Computed values

Formula  Symmetry  Case  Functional  Remark  Result
Bi2Se3  P21/m  -  r2SCAN+rVV10  -  one-dimensional rms displacement of Bi atoms at 298 K 0.120 Å; one-dimensional rms displacement of Se atoms at 298 K 0.114 Å
PtPb2  I4/mcm  -  r2SCAN meta-GGA  -  electric field gradient (EFG) Vzz at platinum nuclei -13.5 ×10²¹ V/m²; asymmetry parameter η of the Pt EFG tensor 0.00; asymmetry parameter η of the Pb EFG tensor 0.49
Ca2CrZrO6  P21/c  -  r2SCAN with spin–orbit coupling  -  orbital moment of Cr with magnetisation in the [1 0 0.72] direction -0.041 μ_B; m_orb(Cr) for M ∥ [4 0 −1] -0.030 μ_B
TaN(100)/single-layer BiOI contact  -  -  r2SCAN+rVV10 with HSE06 band edges  this method failed a lab check: a barrier's change between two contacts, against spectra  electron injection barrier -0.893 eV
Ca2PtSnO6  P21/c  Al on Sn's site, in the growth that favours it most  r2SCAN with HSE06 band edges  further charges may be stable  energy of defect formation with the Fermi level at the gap centre 0.59 eV
LaMgPtAl  Cmc21  -  r2SCAN meta-GGA  -  electric field gradient (EFG) Vzz at platinum nuclei 41.1 ×10²¹ V/m²; asymmetry parameter η of the Pt EFG tensor 0.12
Ba2Pt  P42/mnm  -  r2SCAN meta-GGA  -  electric field gradient (EFG) Vzz at platinum nuclei 6.08 ×10²¹ V/m²; asymmetry parameter η of the Pt EFG tensor 0.78
BaAu2P4(001)/TiO2(110) [P42/mnm] interface  -  -  r2SCAN+rVV10 with HSE06 band edges  -  ΔEv (BaAu2P4 relative to TiO2) 2.76 eV; ΔEc (BaAu2P4 relative to TiO2) 0.14 eV
TiNb2O7  Cm  -  r2SCAN with spin–orbit coupling  The holes are so heavy that they may hop rather than move in bands, which the calculation assumes  intrinsic σ/τ along the most conductive axis at 900 K 0.00020 ×10¹⁸ per Ω m s; undoped conductivity-to-relaxation-time ratio in the second most conductive principal direction at 900 K 4.1e-05 ×10¹⁸ per Ω m s; electrical conductivity divided by relaxation time (undoped, third-best conducting axis, 900 K) 1.3e-05 ×10¹⁸ per Ω m s
Ni3Pd2AuSe8  R3m  -  r2SCAN meta-GGA  -  electric field gradient (EFG) Vzz at gold nuclei -8.63 ×10²¹ V/m²; asymmetry parameter η of the Au EFG tensor 0.00; modulus of the gold nuclear quadrupole coupling e²Qq/h 114 MHz; max. NQR freq. (Au) 57.1 MHz
P42/nmc ZrO2(101) on R3m Sb2TeSe2(0001)  -  -  r2SCAN+rVV10  -  interface dipole potential step ΔV 0.04 eV
chalcopyrite CdGeP2  I-42d  -  r2SCAN meta-GGA  -  m* (hole polaron) 0.29 m₀
MnCoGa2  I4/mmm  -  r2SCAN meta-GGA  -  rms band velocity at the Fermi level 4.19 ×10⁵ m/s; ρ·λ 22.6 ×10⁻¹⁶ Ω m²
BiAuO2  R-3m  recoil-free γ-ray resonance absorption by gold-197  r2SCAN meta-GGA  -  ΔEQ(Au) -4.18 mm/s; electric field gradient (EFG) Vzz at gold nuclei -39.4 ×10²¹ V/m²; asymmetry parameter η of the Au EFG tensor 0.00
BaZnSbF  P4/nmm  -  GW (G₀W₀@HSE06)  -  calculated smallest direct band-gap energy Eg,dir 0.53 eV
Pd(SO4)2  C2/m  at 300 K  r2SCAN+rVV10  -  median heat-carrier MFP 16 nm; median velocity of the phonons responsible for heat conduction 2.7 km/s; κ-weighted median phonon relaxation time 4.8 ps
CrRuPt2  P4/mmm  -  r2SCAN meta-GGA  -  modulus of the ruthenium nuclear quadrupole coupling e²Qq/h 16.3 MHz; max. NQR freq. (Ru) 4.88 MHz; electric field gradient (EFG) Vzz at platinum nuclei -3.59 ×10²¹ V/m²; asymmetry parameter η of the Pt EFG tensor 0.96
TaVO5  P21/c  vanadium-on-Ta antisite, Wyck. 4e, frac. coords [0.06, 0.25, 0.36]  r2SCAN with HSE06 band edges  -  ZPL position for hole capture by a center of charge -1 2.63 eV; relaxation energy for hole capture in charge state -1 0.74 eV; mean phonon energy Eph for capture of a hole by the -1 charge state 100 meV; lower bound on the HR factor for hole capture at charge -1 7.4; classical activation barrier to radiationless hole capture at a centre of charge -1 1.21 eV; luminescence peak if a centre of charge -1 captures a hole radiatively 1.89 eV
Ba2Bi2O7  Imma  O self-interstitial (O_i), equilibrated with the crystal's decomposition phases  r2SCAN with HSE06 band edges  -  energy of defect formation with the Fermi level at the gap centre 0.31 eV
ZrS3  Cmcm  -  r2SCAN with spin–orbit coupling  The undoped crystal's own electrons and holes change the coefficient by 10 μV/K or more up to 10¹⁸ per cm³ at 900 K, and the second set's often at heavier doping and lower temperature too. Those values hang on the gap, and on giving electrons and holes the same relaxation time. r2SCAN usually makes a gap too narrow. HSE06 gives these bands a gap of 1.82 eV  intrinsic carrier concentration at 600 K 7.4e+14 per cm³
RbBiHgTe3  Cmcm  -  r2SCAN+rVV10  -  electric field gradient (EFG) Vzz at mercury nuclei -12.2 ×10²¹ V/m²; asymmetry parameter η of the Hg EFG tensor 0.80; modulus of the mercury nuclear quadrupole coupling e²Qq/h 114 MHz; max. NQR freq. (Hg) 62.7 MHz
Sr2NiAuN  P4/mmm  -  r2SCAN meta-GGA  -  electric field gradient (EFG) Vzz at gold nuclei -10.3 ×10²¹ V/m²; asymmetry parameter η of the Au EFG tensor 0.00; modulus of the gold nuclear quadrupole coupling e²Qq/h 136 MHz; max. NQR freq. (Au) 67.8 MHz
InS  P63/mmc  holes  HSE06 with spin–orbit coupling  -  Seebeck coefficient at room temperature and a carrier concentration of 1e+21 cm⁻³ 32 μV/K
BaSrAu2Sb2  P-3m1  recoil-free γ-ray resonance absorption by gold-197  r2SCAN+rVV10  -  ΔEQ(Au) 4.38 mm/s; electric field gradient (EFG) Vzz at gold nuclei 41.3 ×10²¹ V/m²; asymmetry parameter η of the Au EFG tensor 0.00
FeIr3Al2  P4/mmm  -  r2SCAN with spin–orbit coupling  -  μ_orb of Fe (spins ∥ c) 0.065 μ_B; orbital moment of Fe for a-axis magnetisation 0.079 μ_B
LiMg4Os2H13  P63/mmc  recoil-free γ-ray resonance absorption by osmium-189  r2SCAN meta-GGA  -  Os Mössbauer quadrupole coupling constant e²qQ 0.06 mm/s; electric field gradient (EFG) Vzz at osmium nuclei 0.085 ×10²¹ V/m²; asymmetry parameter η of the Os EFG tensor 0.00
LaAuSb2  P4/nmm  -  GGA-PBE  -  C11 107 GPa; C12 46.4 GPa; C13 50.6 GPa; C33 81.1 GPa
monoclinic Cr3Se4  C2/m  -  r2SCAN with spin–orbit coupling  -  MAE density 0.12 MJ/m³; magnetocrystalline anisotropy energy 0.035 meV per magnetic atom; magnetic anisotropy field HK 0.36 T
Ba2N  C2/m  -  r2SCAN+rVV10  -  shortest Ba–N bond length 2.70 Å
NiPd4Pt  C2/m  -  r2SCAN meta-GGA  -  electric field gradient (EFG) Vzz at platinum nuclei 1.68 ×10²¹ V/m²; asymmetry parameter η of the Pt EFG tensor 0.16
HfIrPd2  P4/mmm  -  r2SCAN meta-GGA  -  modulus of the iridium nuclear quadrupole coupling e²Qq/h 202 MHz; max. NQR freq. (Ir) 101 MHz; asymmetry parameter η of the Pd EFG tensor 0.08
SrWO4(001)/BiOF(001) interface  -  -  r2SCAN+rVV10 with HSE06 band edges  this method missed its lab check  ΔEc (SrWO4 relative to BiOF) 1.46 eV